compound; symmetry; case; theory; remark; result
diamond cubic Si; Fd-3m; Sn–N defect pair (Sn_{Si}–N_{i}), μ_tot(q = +1) = 0 μB, μ_tot(q = 0) = 1 μB; DD-r2SCAN; such values missed their lab check; "Eem for electron capture at q = +1 (vertical, if radiative) 0.48 eV; vertical defect-to-conduction-band transition energy, initial charge 0 0.70 eV; photon energy of vertical emission on hole capture at charge 0, if radiative 0.45 eV; Franck-Condon photoionization energy for hole release from charge +1 0.66 eV"
monoclinic ZrO2; -; Ni dopant on a Zr site (Ni_{Zr}), μ_tot(q = -1) = 1 μB, μ_tot(q = -2) = 2 μB; HISS; "the host also self-traps holes; such values missed their lab check"; "photon energy of vertical emission on hole capture at charge -2, if radiative 0.48 eV; Franck-Condon photoionization energy for hole release from charge -1 3.06 eV"